1. polar orthorhombic (Pca21) Hf0.5Zr0.5O2 with Sc on 3.12% of the cation sites and H on 1.56% of the anion sites, stress-free, one quasi-random Zr16Hf15ScO63H cell, uniform polarization reversal through the tetragonal structure: HSE06 on r2SCAN+rVV10 geometries (remark: not checked against measurements) switching barrier 57.6 meV per formula unit
2. wurtzite AlN with Mg on 8.33% of the cation sites and Zr on 8.33% of the cation sites, (0001) film at 0% biaxial strain, one quasi-random Al40Mg4Zr4N48 cell, lowest unconstrained path found for polarization reversal in 48 formula units: LDA (remark: not checked against measurements) switching barrier 83.5 meV per formula unit
3. wurtzite-type ZnO with cadmium substituted on 25% of the cation sites, (0001) film at -1% biaxial strain, one quasi-random Zn36Cd12O48 cell, uniform polarization reversal through the layered hexagonal structure: r2SCAN+rVV10 (remark: not checked against measurements) switching barrier 250.8 meV per formula unit, energy of the reversed state relative to the start, with the dopants left in place 0.9 meV per formula unit, spontaneous polarization (half the charge switched along c) 83.8 μC/cm²
4. vacancy-compensated Er-doped Pca2₁ ZrO2, Er on 6.25% of cation sites and vacancies on 1.56% of O sites, (001) film at -2% biaxial strain, one quasi-random Zr30Er2O63 cell, uniform polarization reversal through the tetragonal structure: r2SCAN+rVV10 (remark: not checked against measurements) switching barrier 31.5 meV per formula unit, energy of the reversed state relative to the start, with the dopants left in place 14.5 meV per formula unit, spontaneous polarization (half the charge switched along c) 54.0 μC/cm²
5. AlN (wurtzite), Ca content 16.7% and Si content 16.7% of cation sites, (0001) film at +1% biaxial strain, one quasi-random Al32Ca8Si8N48 cell, uniform polarization reversal through the layered hexagonal structure: r2SCAN (remark: not checked against measurements) switching barrier 429.2 meV per formula unit, energy of the reversed state relative to the start, with the dopants left in place -6.7 meV per formula unit, spontaneous polarization (half the charge switched along c) 122.8 μC/cm²
6. polar orthorhombic (Pca21) HfO2 with Gd on 6.25% of the cation sites and compensating vacancies on 1.56% of the O sites, (111) film at +3% biaxial strain, one quasi-random Hf30Gd2O63 cell, uniform polarization reversal through the tetragonal structure: r2SCAN (remark: not checked against measurements; the tetragonal structure is no minimum here, so the path may pass by others) switching barrier 31.2 meV per formula unit, energy of the reversed state relative to the start, with the dopants left in place 16.9 meV per formula unit, spontaneous polarization (half the charge switched along c) 34.5 μC/cm²
7. wurtzite GaN with Zn on 8.33% of the cation sites and Ti on 8.33% of the cation sites, (0001) film at -2% biaxial strain, one quasi-random Ga40Zn4Ti4N48 cell, uniform polarization reversal through the layered hexagonal structure: LDA (remark: not checked against measurements) switching barrier 577.3 meV per formula unit, energy of the reversed state relative to the start, with the dopants left in place 2.0 meV per formula unit, spontaneous polarization (half the charge switched along c) 143.2 μC/cm²
8. vacancy-compensated Lu-doped Pca2₁ ZrO2, Lu on 6.25% of cation sites and vacancies on 1.56% of O sites, (111) film at 0% biaxial strain, one quasi-random Zr30Lu2O63 cell, uniform polarization reversal with oxygen crossing the cation planes, through Pbcm: LDA (remark: not checked against measurements) switching barrier 141.3 meV per formula unit, energy of the reversed state relative to the start, with the dopants left in place 1.8 meV per formula unit, spontaneous polarization (half the charge switched along c) 66.4 μC/cm²
9. vacancy-compensated Ba-doped Pca2₁ Hf0.75Zr0.25O2, Ba on 3.12% of cation sites and vacancies on 1.56% of O sites, stress-free, one quasi-random Hf23Zr8BaO63 cell, lowest unconstrained path found for polarization reversal in 32 formula units: HSE06 on r2SCAN+rVV10 geometries (remark: not checked against measurements; may be too low) switching barrier 61.8 meV per formula unit
10. polar o-Hf0.5Zr0.5O2 with 12.5% of the cations replaced by Ti, (111) film at +2% biaxial strain, one quasi-random Hf14Zr14Ti4O64 cell, uniform polarization reversal with the polar and spacer layers swapping roles: HSE06 on r2SCAN+rVV10 geometries (remark: not checked against measurements; may be too low, as this method's own top may lie elsewhere) switching barrier 1.3 meV per formula unit
11. polar orthorhombic (Pca21) ZrO2 with Ge on 6.25% of the cation sites and Ti on 6.25% of the cation sites, stress-free, one quasi-random Zr28Ge2Ti2O64 cell, uniform polarization reversal through the tetragonal structure: r2SCAN (remark: not checked against measurements; the polar phase is strongly distorted) switching barrier 20.2 meV per formula unit, energy of the reversed state relative to the start, with the dopants left in place 14.7 meV per formula unit, spontaneous polarization (half the charge switched along c) 31.7 μC/cm²
12. GaN (wurtzite), Mg content 8.33% and Ta content 4.17% of cation sites, stress-free, one quasi-random Ga42Mg4Ta2N48 cell, lowest unconstrained path found for polarization reversal in 48 formula units: r2SCAN (remark: not checked against measurements) switching barrier 105.2 meV per formula unit